At the SevenNet-0 (machine-learned potential) level, La₂Sc₂BiSb (I4mm, no. 107) (remark: without LO-TO splitting) shows a maximum zone-center phonon frequency (no LO-TO splitting) of 144 cm^-1.

At the hybrid DFT (HSE06) level, Sn₂SiGeN₄ (Cm, no. 8) (remark: doubtful: it includes the strain energy of another functional's geometry) shows a formation enthalpy of -0.20 eV/atom.

According to HISS, the (100) surface of Sr2MnTeO6 (I4/m) (8.4 Å film) (remark: not the ground state; doubtful: the run may have ended in a false, metastable or unconverged electronic or spin state) has an E_vac − EF of 6.09 eV.

According to DFT (PBEsol), a (100) film of Tl2HSBr (about 12 Å thick (on the ordered crystal's own axes), with K for the outermost Tl) has an ionisation energy of 4.68 eV.

At the hybrid DFT (HSE06) level, a neutral Ni-on-Sc antisite defect (13-fold site) in Sc₆NiGa₂ (P6̄2m, no. 189) (27-atom cell) (remark: doubtful) shows a net magnetic moment of the simulation cell (spin only) of 6.957 μ_B.

According to vdW-DF2, the (010) surface of Cd₃Hg₂STe₄ (P1, no. 1) (6.7 Å film) has a theoretical min. direct gap of 0.964 eV.

At the HSE06+D3(BJ) level, Se substituting for S (site 3 of 4) in TaNb2WS8 (P-6m2) (1 in 32) (remark: doubtful: the cell isn't fully relaxed) shows a density of states within about 0.4 eV of the Fermi energy of 0.359 states/eV per atom.

According to rVV10, YPSe₄ (P1̄, no. 2) has a frequency of the lowest Γ-point optical mode (negative values denote imaginary frequencies) of 50.51 cm^-1.

According to OFR2, a neutral Sr vacancy in SrPd2ZnGa (I-4m2) (25-atom cell, from the pure elements) (remark: doubtful: it includes the strain energy of another functional's geometry) has a ΔEf of 3.60 eV.

According to DFT (PBEsol), the (001) surface of Pt₈In (I4/mmm, no. 139) (5.9 Å film) has a surface energy per unit area of 2.06 J/m².

At the vdW-DF-C09 level, the (10-11) surface of Ga2Al3 (R-3m) (7.5 Å film) (remark: doubtful) shows a density of states within about 0.2 eV of the Fermi energy of 0.336 states/eV per atom.

According to r2SCAN+rVV10, the (112̄0) surface of NaScS₂ (R3̄m, no. 166) (5.6 Å film) has an ionisation energy of 4.94 eV.